Simulation summary

CuV$_{2}$N$_{2}$H$_{6}$O$_{6}$ in P2/c by r2SCAN+U -> net magnetization 0.00 μB per atom